DFT results

| crystal | space group | method | cell volume per atom [Å³/atom] |
|---|---|---|---|
| Na2CuPS4 | I-4 | HSE06 | 21.4 |